1. CdZnSe2 (P-4m2), Cu substituting for Cd, 25% Cu: PBEsol unit-cell edge length a 4.061 angstrom, unit-cell edge length c 5.814 angstrom, mean dopant–neighbour distance over the 4 closest atoms 2.415 angstrom, lattice volume change on a per-atom basis -4.287 %
2. ordered Hg0.5Zn0.5S0.5Se0.5 (11-20) surface (R3m, No. 160), film thickness 4.1 Å: PBE electron affinity (EA) 4.1 eV
3. ZnTe (1 1 0) surface (F-43m, No. 216), film thickness 4.4 Å: PBE electron affinity (EA) 3.1 eV [experimental value: ZnTe (cubic, F-43m): electron affinity 3.5 eV]
4. As (Cmce, No. 64), sheet, layer count 2: r²SCAN+rVV10 calculated min. direct gap 0.586 eV [experimental value: bulk As (orthorhombic, Cmce): band gap 0.3 eV (approximate, electrical gap, conductivity vs temperature)]
5. ordered Ge1.5Si1.5N4 (C2, No. 5), neutral silicon vacancy (V_Si) (site 1 of 2), 28-atom supercell, referenced to the pure elements: LDA (remark: doubtful: it includes the strain energy of another functional's geometry) defect formation energy 11.3 eV
6. MnBi2Se2Te2 (R-3m, No. 166), sheet, 1 layer thick: PBE magnetic moment 0.7 μ_B/atom
7. alpha-WSi2 (1 0 0) surface, film thickness 6.5 Å: PBE average nearest-neighbor distance ⟨dNN⟩ 2.555 angstrom, distance between the top and bottom atomic planes of the slab 4.791 angstrom, minimum atomic pair distance r_min 2.544 angstrom
8. Ge (0001) surface (P6_3/mmc, No. 194), film thickness 5.0 Å: PET-OMAD-S (machine-learned potential) surface energy σ 0.3 J/m^2 [experimental value: Ge (Fd-3m): surface energy 1.06 J/m² ({111} implied)]
9. HfMoCN (P3m1): MACE-MPA-0 (machine-learned potential) elastic stiffness c44 45.14 GPa
10. Ge4H, sheet, chlorine replacing the outermost hydrogen: PBE average nearest-neighbor distance ⟨dNN⟩ 2.363 angstrom, vertical height h between the lowest and highest atoms 15.12 angstrom, separation between a replacement atom and the closest atom in the rest of the thin film 2.177 angstrom
11. ordered Ga0.6Al0.4As0.8Sb0.2 (0 1 0) surface (Imm2, No. 44), film thickness 8.3 Å: PBEsol (remark: doubtful: it includes the strain energy of another functional's geometry) surface energy σ 0.7 J/m^2
12. Ti4NbN5 (0 0 1) surface (Immm, No. 71), film thickness 7.5 Å: PBEsol density of states N(E) averaged over approximately EF ± 0.2 eV 0.575 states/eV per atom